| Formula | Symmetry | System | Functional | Remark | Result |
|---|---|---|---|---|---|
| gold dialuminide (AuAl2) | #225 | V(Al) center | DFT (PBEsol) | the same calculation in r2SCAN missed its lab check on diffusion in compounds | migration barrier 0.99 eV; activation energy of diffusion, formation plus migration (stoichiometric crystal at 300 °C) 2.60 eV |
| diffusion of the Sc vacancy in bulk Al3Sc | - | - | r2SCAN+rVV10 | the same calculation in r2SCAN missed its lab check | migration barrier 3.89 eV |
| 4H-carborundum | #186 | N–vacancy pair moving on the C sublattice, path: the lowest for long-range travel within one plane, charge +2 | HSE06 hybrid DFT | the pair may not be bound; not checked against measurements | migration barrier 4.40 eV |
| m-hafnium(IV) oxide | - | diffusion of interstitial Li, path: the lowest for long-range travel within one plane, charge +1 | r2SCAN meta-GGA | not checked against measurements | migration barrier 1.21 eV; migration volume (positive if pressure raises the barrier) 1.8 Å³; slope of the migration barrier with tensile biaxial strain in the (001) plane -44 meV/%; slope of the migration barrier with tensile strain under uniaxial stress along [100] 27 meV/% |
| zinc-blende gallium monophosphide | - | diffusion of interstitial B, path: the lowest for long-range travel, charge +1 | DFT (PBEsol) | not checked against measurements | migration barrier 0.64 eV; migration volume (positive if pressure raises the barrier) -3.9 Å³; slope of the migration barrier with tensile biaxial strain in the (001) plane (minimum over orientations) -7 meV/%; slope of the migration barrier with tensile biaxial strain in the (001) plane (maximum over orientations) 83 meV/%; slope of the migration barrier with tensile strain under uniaxial stress along [110] (minimum over orientations) -4 meV/%; slope of the migration barrier with tensile strain under uniaxial stress along [110] (maximum over orientations) 62 meV/% |
| diffusion of the Ni self-interstitial along the Σ5 (210)[001] symmetric tilt grain boundary in CsCl-type NiAl | - | - | RPBE | not checked against measurements | migration barrier (along [001]) 0.41 eV; migration barrier (along [1-20]) 1.11 eV; migration barrier in the easiest direction minus the bulk's 0.23 eV; migration barrier in the easiest direction minus the bulk's, plus the segregation energy -2.51 eV |
| diffusion of the Ni vacancy along the coincidence interface of Si-terminated NiSi2(111) with Ti-terminated TiN(111) | - | matched at 7:12 surface cells, rotated by 10.9°, TiN strained by -2.8% and -2.8% | r2SCAN meta-GGA | this method missed its lab check; an idealized interface | migration barrier (along [-101]) 1.57 eV; migration barrier (along [1-21]) 1.57 eV; migration barrier in the easiest direction minus the bulk's -0.66 eV; migration barrier in the easiest direction minus the bulk's, plus the segregation energy -1.06 eV |
| zirconium trialuminide (Al3Zr) | #221 | Al_Zr-V_Zr pair | r2SCAN meta-GGA | this method missed its lab check on diffusion in compounds | migration barrier 3.55 eV; activation energy of diffusion, formation plus migration (stoichiometric crystal at 300 °C) 5.95 eV; migration barrier counted from the lowest metastable state on its path 2.08 eV |
| wurtzite ZnO | P63mc | Li migration by the vacancy mechanism, path: the lowest for long-range travel within one plane, on Zn's site, paired with a vacancy of Zn, charge -3 | r2SCAN meta-GGA | the pair may not be bound; a loosely converged saddle; not checked against measurements | migration barrier 1.05 eV |
| monoclinic zirconium(IV) oxide | - | diffusion of interstitial In, path: the lowest for long-range travel within one plane, charge +1 | DFT (PBEsol) | not checked against measurements | migration barrier 2.04 eV |
| V_Si on Si-terminated C40-NbSi2(10-10) | - | surface atoms displaced to the lowest-energy structure found in the as-cut cell | r2SCAN meta-GGA | this method missed its lab check on pure metals' adatoms | migration barrier (along [010]) 0.96 eV; activation energy of diffusion, formation plus migration (along [010], stoichiometric crystal at 300 °C) 1.32 eV; migration barrier (across [010]) 2.40 eV; activation energy of diffusion, formation plus migration (across [010], stoichiometric crystal at 300 °C) 2.75 eV |
| Mo5Si3 | I4/mcm | Mo on Si's site paired with one Si vacancy | RPBE | the same calculation in r2SCAN missed its lab check on diffusion in compounds | migration barrier (along c) 3.46 eV; activation energy of diffusion, formation plus migration (along c, stoichiometric crystal at 300 °C) 5.74 eV; migration barrier counted from the lowest metastable state on its path (along c) 2.82 eV |
| dititanium nitride (Ti2N) | #136 | diffusion of interstitial Li | RPBE on r2SCAN geometries | not checked against measurements; too small to resolve in some methods | migration barrier (along [001]) 0.02 eV; migration barrier (in all three dimensions) 1.15 eV |
| Rh self-interstitial atom diffusing along the Σ5 (310) symmetric [001] tilt grain boundary in RhAl with the CsCl structure | - | - | RPBE | not checked against measurements | migration barrier (along [001]) 1.82 eV |
| Ru | P63/mmc | Al migration by the vacancy mechanism, on Ru's site, paired with a vacancy of Ru | PBEsol on r2SCAN geometries | not checked against measurements | migration barrier (in all three dimensions) 2.20 eV; top of the highest hop in which the guest moves (above the lowest guest-vacancy pair) 0.88 eV; solute-vacancy binding energy (positive if they attract) 0.26 eV |
| Si adatom on a CrB-type LuSi(110) surface whose outermost layer is silicon | - | non-reconstructed surface, lowest-γ termination | DFT (PBEsol) | the same calculation in r2SCAN missed its lab check on pure metals' adatoms; uses lower magnetic states in which it wasn't relaxed | migration barrier (along [001]) 1.15 eV; activation energy of diffusion, formation plus migration (along [001], stoichiometric crystal at 300 °C) 1.48 eV; migration barrier (across [001]) 1.22 eV; activation energy of diffusion, formation plus migration (across [001], stoichiometric crystal at 300 °C) 1.55 eV |